Within r2SCAN+rVV10, Na3Pr2TbTe6 [C2/m] is found to have an electron effective mass for density of states calculations of 1.2 mₑ, an effective density of states at the conduction band edge at 300 K of 3.2e+19 cm^-3, a CB1–CB2 separation of 0.27 eV, a valence-band hole effective mass of 0.63 mₑ, a hole density-of-states effective mass of 1.2 mₑ and an effective valence band density of states (300 K) of 3.1e+19 cm^-3. AlVO3 [P1] was studied in r2SCAN+U, where its electron effective mass for density of states calculations equals 2.7 mₑ, its effective density of states at the conduction band edge at 300 K equals 1.1e+20 cm^-3, its spacing of the two lowest conduction bands in the spin channel of the CBM equals 0.03 eV, its energy distance to the bottom of the conduction band of opposite spin equals 0.03 eV, its hole density-of-states effective mass equals 14 mₑ and its effective valence band density of states (300 K) equals 1.3e+21 cm^-3. Within DFT (r2SCAN), RbMgPO4 [Pnma] is found to have an electron effective mass for density of states calculations of 0.51 mₑ, an effective density of states at the conduction band edge at 300 K of 9.2e+18 cm^-3, a CB1–CB2 separation of 1.53 eV, a valence-band hole effective mass of 2.9 mₑ, a hole density-of-states effective mass of 5.8 mₑ and an effective valence band density of states (300 K) of 3.5e+20 cm^-3. YAuTe2 [P-42_1m] was studied in r2SCAN+rVV10, where its electron effective mass for density of states calculations equals 0.30 mₑ, its effective density of states at the conduction band edge at 300 K equals 4.1e+18 cm^-3, its CB1–CB2 separation equals 0.86 eV, its valence-band hole effective mass equals 0.36 mₑ, its hole density-of-states effective mass equals 0.61 mₑ and its effective valence band density of states (300 K) equals 1.2e+19 cm^-3. Ca4BiAsI2 [P2/m] was studied in r2SCAN+rVV10, where its electron effective mass for density of states calculations equals 0.71 mₑ, its effective density of states at the conduction band edge at 300 K equals 1.5e+19 cm^-3, its CB1–CB2 separation equals 0.05 eV, its valence-band hole effective mass equals 0.69 mₑ, its hole density-of-states effective mass equals 1.3 mₑ and its effective valence band density of states (300 K) equals 3.6e+19 cm^-3. Within DFT (r2SCAN), KNa7Pb2O7 [P2_1/c] is found to have an electron effective mass for density of states calculations of 1.2 mₑ, an effective density of states at the conduction band edge at 300 K of 3.2e+19 cm^-3, a CB1–CB2 separation of 0.46 eV, a valence-band hole effective mass of 35 mₑ, a hole density-of-states effective mass of 11 mₑ and an effective valence band density of states (300 K) of 8.8e+20 cm^-3. ScHSe [P-6m2] was studied in DFT (r2SCAN), where its electron effective mass for density of states calculations equals 1.6 mₑ, its effective density of states at the conduction band edge at 300 K equals 5.1e+19 cm^-3, its CB1–CB2 separation equals 0.00 eV, its valence-band hole effective mass equals 0.16 mₑ, its hole density-of-states effective mass equals 0.21 mₑ and its effective valence band density of states (300 K) equals 2.5e+18 cm^-3. Within DFT (r2SCAN), MgZnW2N4 [P-3m1] is found to have an electron effective mass for density of states calculations of 2.4 mₑ, an effective density of states at the conduction band edge at 300 K of 9.5e+19 cm^-3, a CB1–CB2 separation of 1.13 eV, a valence-band hole effective mass of 0.58 mₑ, a hole density-of-states effective mass of 0.59 mₑ and an effective valence band density of states (300 K) of 1.1e+19 cm^-3. Within r2SCAN+rVV10, C16H30CrO4P2 [P-1] is found to have an electron effective mass for density of states calculations of 8.5 mₑ, an effective density of states at the conduction band edge at 300 K of 6.3e+20 cm^-3, a CB1–CB2 separation of 0.03 eV, a hole density-of-states effective mass of 19 mₑ, an effective valence band density of states (300 K) of 2.1e+21 cm^-3 and an energy offset between the first and second valence bands of 0.00 eV. Ca3Ga3NbSi2O14 [P321] was studied in DFT (r2SCAN), where its electron effective mass for density of states calculations equals 3.1 mₑ, its effective density of states at the conduction band edge at 300 K equals 1.4e+20 cm^-3, its CB1–CB2 separation equals 0.40 eV, its valence-band hole effective mass equals 8.3 mₑ, its hole density-of-states effective mass equals 15 mₑ and its effective valence band density of states (300 K) equals 1.4e+21 cm^-3. CsTlMnCl4 [P2_1/m] was studied in r2SCAN+U+rVV10, where its electron effective mass for density of states calculations equals 2.0 mₑ, its effective density of states at the conduction band edge at 300 K equals 6.9e+19 cm^-3, its spacing of the two lowest conduction bands in the spin channel of the CBM equals 0.23 eV, its valence-band hole effective mass equals 2.2 mₑ, its hole density-of-states effective mass equals 5.0 mₑ and its effective valence band density of states (300 K) equals 2.8e+20 cm^-3. Within DFT (r2SCAN), MgZrIrIn [F-43m] is found to have an electron effective mass for density of states calculations of 2.3 mₑ, an effective density of states at the conduction band edge at 300 K of 8.8e+19 cm^-3, a CB1–CB2 separation of 0.87 eV, a valence-band hole effective mass of 0.72 mₑ, a hole density-of-states effective mass of 2.9 mₑ and an effective valence band density of states (300 K) of 1.2e+20 cm^-3.